Simulation summary

r2SCAN run on Ta2Mo in I4/mmm finished: reflection dip wavelength λ_dip = 480 nm, reflectance R(λ_dip) = 50 %
r2SCAN run on Ca2Pt2InGe3 in Cm, monoclinic finished: volume per atom = 20.0 Å3/atom
r2SCAN run on Mg2Pd8Sb in Immm finished: volume per atom = 16.3 Å3/atom
r2SCAN run on BaPt3In4 in P4/mmm finished: compression modulus = 90 GPa
r2SCAN run on LaRh5SnP2 in P4/mmm, tetragonal finished: reflectivity at 450 nm = 52 %, reflectivity at 550 nm = 50 %, reflectivity at 633 nm = 48 %, reflectivity at 650 nm = 49 %
r2SCAN+rVV10 run on SbCl2F5 in P-1 finished: K/μ = 1.96, longitudinal speed of sound = 3.06 km/s, sound velocity v_T (shear mode) = 1.69 km/s, Debye velocity = 1.88 km/s, T_Debye = 208 K, minimum lattice thermal conductivity κ_min = 0.49 W/(m·K)
r2SCAN run on BaPd3As in P4/nmm finished: real part ε_1 of the complex permittivity for 633 nm light = 2.5, imaginary part of the relative permittivity at 633 nm = 19
r2SCAN run on Sc2WRh5B2 in P4/mbm, tetragonal finished: DOS at the Fermi level (SOC included) = 0.60 per eV per atom, cohesive energy with SOC = 6.10 eV/atom
r2SCAN run on Ho3Ni6Al2 in Im-3m finished: ε_2^inter(0.5 eV) = 90, ε_2^inter(0.75 eV) = 64, ε_2^inter(1 eV) = 35, ε_2^inter(1.25 eV) = 25, ε_2^inter(1.5 eV) = 25, ε_2^inter(2 eV) = 30
r2SCAN+U run on Fe4OF7 in Cmc2_1, orthorhombic finished: depth of the opposite-spin VBM below the overall VBM = 0.38 eV, absolute difference between majority- and minority-spin CBM energies = 1.76 eV
r2SCAN run on AgRh2Se4 in Fd-3m, cubic finished: unscreened Drude plasma energy = 2.01 eV, position of the lowest plasmon resonance = 19.50 eV, solar absorptance α_s (opaque) = 58 %, luminous transmittance of a 10 nm thick film = 31 %, average interband contribution to Im(ε) in the 800–2500 nm range = 12
HSE06 run on La4CuO7 in C2/m finished: calculated electronic band gap = 3.24 eV
r2SCAN run on V2IrPd5 in Amm2, orthorhombic finished: plasma frequency ω_p = 3.14 eV, root-mean-square Fermi velocity = 2.76 ×10⁵ m/s, ρ_0λ product = 15.2 ×10⁻¹⁶ Ω m², minimum plasma frequency = 2.21 eV, ħω_p (max) = 3.69 eV, ρ_0λ along the best axis = 11.0 ×10⁻¹⁶ Ω m²
r2SCAN run on CaTi4S8 in C2/m, monoclinic finished: minimum titanium–sulfur bond distance d_min = 2.40 Å, minimum calcium–sulfur bond distance d_min = 2.81 Å
r2SCAN+U run on La3UO7 in Cmcm, orthorhombic finished: N_v at room temperature = 1.3e+21 cm⁻³, ΔE to next VB (same spin) = 0.00 eV, separation of the valence-band edges of the two spin channels = 1.05 eV
r2SCAN run on HfPd6Sn in P4/mmm, tetragonal, 119Sn Mössbauer parameters finished: Sn Mössbauer isomer shift with respect to CaSnO3 or SnO2 = 1.73 mm/s, QS(Sn) = -0.11 mm/s, V_zz at the Sn nucleus = 1.28 ×10²¹ V/m², asymmetry parameter of the electric field gradient at Sn = 0.00
HSE06 run on Na3Tl3HgCl8 in R-3m, rhombohedral finished: calculated electronic band gap = 3.56 eV
r2SCAN run on Ti3ZnC in Cmcm, orthorhombic finished: ε_2^inter(0.5 eV) = 37, ε_2^inter(0.75 eV) = 35, ε_2^inter(1 eV) = 26, ε_2^inter(1.25 eV) = 25, ε_2^inter(1.5 eV) = 24, ε_2^inter(2 eV) = 14
r2SCAN run on RhPd15Bi4 in P4/mmm finished: Rh-site μ_spin magnitude (incl. SOC) = 1.13 Bohr magnetons
r2SCAN run on Y2Ag3BiSe6 in C2/m, monoclinic finished: energy spacing of the two uppermost valence bands = 0.36 eV
r2SCAN run on Zn3Ga3Al2 in P-1, triclinic finished: formation enthalpy = 0.08 eV/atom
r2SCAN+rVV10 shifted to the HSE06 gap run on Tl3BiCl6 in P4_2/m, tetragonal finished: n_∞ = 2.16, ε_∞ = 4.66, refractive index at a wavelength of 589 nm = 2.25, long-wavelength refractive-index anisotropy = 0.033, birefringence (λ = 589 nm) = 0.036, Abbe number = 16
r2SCAN run on Zr5FeSn3 in P63/mcm finished: mean atoms-in-molecules (AIM) basin volume for Zr = 16.8 Å^3, mean atoms-in-molecules (AIM) basin volume for Fe = 18.8 Å^3, mean atoms-in-molecules (AIM) basin volume for Sn = 29.4 Å^3
r2SCAN run on Sc3Pt2Zn in P-3m1, trigonal finished: minimum scandium–platinum bond distance d_min = 2.74 Å, minimum scandium–zinc bond distance d_min = 2.88 Å